Au2NiLa in Cmcm, (001) slab, 3.7 Å film by HSE06 hybrid DFT (remark: doubtful) → WF 4.7 eV
Al5ZrSc2 in I4/mmm, (100) slab, 6.1 Å film by r2SCAN meta-GGA → WF 3.9 eV
CuGeP2, (110) thin film, about 8 Å thick (on the ordered crystal's own axes), with Sb for the outermost P by r2SCAN meta-GGA → WF 4.9 eV
CuSr2 in I4/mmm, (101) slab, 11.0 Å film by r2SCAN meta-GGA → WF 2.6 eV
HfZr2NbN4 in P4/mmm, (110) surface, 9.0 Å film by r2SCAN+D3(BJ)-ATM → WF 2.3 eV
Zn7Ag5La in C2, (100) slab, 9.1 Å film by DFT (PBEsol) → WF 4.2 eV
YRh2Sn in I4/mmm, (100) surface, 11.1 Å film by TM → WF 3.7 eV
Ca2Ni in Cmcm, (001) surface, 6.0 Å film by r2SCAN meta-GGA → WF 2.4 eV
Ga6AuRu5 in Immm, (001) slab, 6.4 Å film by TM → WF 4.8 eV
Ga2Au2Sb in P63/mmc, (0001) slab, 19.2 Å film by PBEsol+D3(BJ) → WF 4.2 eV
AlMo in P4/nmm, (100) slab, 8.0 Å film by SOGGA → WF 4.1 eV
In2Pd4La, (101) thin film, about 9 Å thick (on the ordered crystal's own axes), with Ga for the outermost In by HSE06 hybrid DFT → WF 4.2 eV
CaHfIr in P4/nmm, (100) surface, 6.7 Å film by vdW-DF-C09 → WF 2.9 eV
W2NbSi6 in I4/mmm, (110) slab, 6.8 Å film by r2SCAN meta-GGA → WF 4.2 eV
BaMg2Sn2 in P4/nmm, (100) surface, 9.7 Å film by r2SCAN+rVV10 → WF 3.6 eV
Rh3ScY2, (010) thin film, about 14 Å thick ({110} on the underlying cubic axes), with Co for the outermost Rh by r2SCAN meta-GGA → WF 3.3 eV
Sc4AsSe4 in I4/m, (110) surface, 12.0 Å film by DFT (PBEsol) → WF 3.9 eV
ordered Hf0.5Zr0.5STe in P2/m, 2D sheet, 1 layer by r2SCAN+rVV10 (remark: doubtful) → WF 5.1 eV
Mg4PtCu in I422, (100) surface, 9.6 Å film by DFT (PBEsol) → WF 3.4 eV
Rh2Sc7Se2, (010) thin film, about 14 Å thick (on the ordered crystal's own axes) by HSE06 hybrid DFT (remark: doubtful: this k-mesh is coarse for a metal) → WF 3.6 eV
Sn2Al2La3 in Immm, (100) slab, 4.4 Å film by HSEsol → WF 3.3 eV
Ba2SrCa in F-43m, (110) surface, 6.6 Å film by HSE06 hybrid DFT → WF 2.3 eV
AgAu2Pd6 in C2/m, (100) slab, 8.4 Å film by r2SCAN meta-GGA → WF 5.0 eV
Mo2Nb in I4/mmm, (001) slab, 9.5 Å film by optPBE-vdW → WF 4.1 eV
AlCuV, (001) thin film, about 8 Å thick by optB86b-vdW → WF 4.7 eV
Ti2CAs in R-3m, (11-20) surface, 6.3 Å film by r2SCAN+SOC → WF 4.2 eV
WSi3C4 in Cm, (010) surface, 7.7 Å film by DFT (PBEsol) → WF 4.7 eV
TiAu2 in I4/mmm, (101) surface, 12.7 Å film by HSE06 hybrid DFT (remark: doubtful) → WF 4.8 eV
Al3PtY3Si2 in P-62m, (10-10) slab, 11.8 Å film by r2SCAN meta-GGA → WF 2.9 eV
ordered Ta0.125Nb0.875 in I4/mmm, (100) slab, 4.6 Å film by DFT (PBEsol) → WF 4.5 eV
ordered Hf0.5Zr0.5NbN2 in P3m1, (11-20) slab, 6.1 Å film by r2SCAN meta-GGA → WF 3.9 eV
Nb4Ta2CN5 in C2/m, (100) slab, 16.9 Å film by DFT-LDA → WF 3.7 eV